Simulation summary

amorphous HfO2 film surface with an areal OH density of 6.7/nm², (cyclopentadienyl)tris(dimethylamido)hafnium adsorbed on a full inhibitor layer of trimethoxy(phenyl)silane (bound by SiPh(OMe)3 + H* → SiC8H11O2* + CH4O; 2.5 per nm²), less one molecule per cell,, A = 1.19 nm², P = 10 Pa
functional: transition-state theory on ωB97M-V//r2SCAN+rVV10
remark: not checked against measurements; one patch of a glass that a learned potential made; the reference layer relaxed to a lower form; with estimated vibrations
log10 of the equilibrium fractional coverage by the intact molecule, ignoring reactions (250 °C): -4.0

tungsten (110) surface with an ordered (2×1) oxygen adlayer in three-fold hollows at half-monolayer coverage, reaction [C2H6N]* + Ru(EtCp)2 → EtCp* + [C2H6N]Ru(EtCp) (Ru(EtCp)2 = bis(ethylcyclopentadienyl)ruthenium) at a full inhibitor layer of (dimethylamino)trimethylsilane (bound by SiMe3(NMe2) → SiC3H9* + C2H6N*; 1.2 per nm²), A = 1.70 nm², P = 10 Pa
functional: transition-state theory on optB88-vdW//r2SCAN+rVV10
remark: not checked against measurements; an inhibitor lifts off the surface, over an unknown barrier; from a constrained structure, not a true saddle; the final products' energy is unknown; with estimated vibrations
log10 of the net rate per site in s⁻¹, ignoring competing reactions (150 °C): -30.5
log10 of the net rate per site in s⁻¹, ignoring competing reactions (250 °C): -24.6
log10 of the net rate per site in s⁻¹, ignoring competing reactions (350 °C): -20.7

clean TiN (100) facet, MoCl5 adsorbed on a full inhibitor layer of 2,2,6,6-tetramethyl-3,5-heptanedione (enol) (bound by Hthd → C11H19O2* + ½ H2; 1.7 per nm²), less one molecule per cell,, 1.78 nm² supercell
functional: r2SCAN+rVV10
remark: its electronic state is in doubt
shortest distance from the molecule's Cl to the surface's Ti: 2.42 Å
height of the precursor's Mo above the undisturbed layer's top heavy atom: -3.2 Å
net Bader charge of the adsorbed molecule: -1.59 e

model native oxide of Mo: a-MoO3, 4.1 OH nm⁻², HfCl4 adsorbed on a full inhibitor layer of pyridine (bound by pyridine → C5H4N* + H*; 2.0 per nm²), less one molecule per cell,, A = 1.46 nm², P = 10 Pa
functional: transition-state theory on optB88-vdW//r2SCAN+rVV10
remark: not checked against measurements; a better pose may have been missed; one patch of a glass that a learned potential made; with estimated vibrations
log10 of the equilibrium fractional coverage by the intact molecule, ignoring reactions (250 °C): 0.0

bare (110) face of molybdenum, reaction MoO2Cl2 → MoO2Cl2* (between the inhibitors) at a full inhibitor layer of butanethiol (bound by BuSH → C4H9S* + ½ H2; 5.9 per nm²), less one molecule per cell,, 1.54 nm² supercell
functional: r2SCAN+rVV10
remark: not checked against measurements; the adsorbed precursor is ionized, so this holds only at about one per cell; the top may be a constrained point on the way into the layer
activation barrier (from the adsorbed state): 0.44 eV

amorphous WO3 with 4.1 OH per nm² (a model of tungsten's native oxide), carrying the product of Mo(C6H6)2 → Mo(C6H6)* + C6H6, reaction Mo(C6H6)* + H2 → MoH(C6H6·H)*, 1.46 nm² supercell
functional: r2SCAN+rVV10
remark: one patch of a glass that a learned potential made; the path runs on past a lower product; the precursor's own reaction is doubtful; the reference surface relaxed to a lower form; the surface rearranged as it relaxed
length of the new H-C bond in the product: 1.09 Å
length of the new Mo-H bond in the product: 1.72 Å

bare (0001) face of ruthenium, reaction HfCp(NMe2)3 → Hf(C5H5)(NMe2)2* + NMe2* (HfCp(NMe2)3 = (cyclopentadienyl)tris(dimethylamido)hafnium) at a full inhibitor layer of butyltrihydroxysilane (bound by Si(nBu)(OH)3 → SiC4H11O3* + ½ H2; 5.1 per nm²), less one molecule per cell,, A = 1.57 nm², P = 10 Pa
functional: transition-state theory on r2SCAN+rVV10
remark: not checked against measurements; from a constrained structure, not a true saddle; the reference layer relaxed to a lower form; with estimated vibrations
log10 of the prefactor of the reaction from the adsorbed state in s⁻¹ (250 °C): 8.4
log10 of the rate constant of the reaction from the adsorbed state in s⁻¹ (250 °C): -36.3

amorphous Si3N4 with 4.3 NH2 and 4.3 NH per 100 Å² of surface, triisobutylaluminium adsorbed, 2.33 nm² supercell
functional: optB88-vdW//r2SCAN+rVV10
remark: not checked against measurements; one patch of a glass that a learned potential made; the slab has a lower form
molecular adsorption energy (negative if bound): -2.12 eV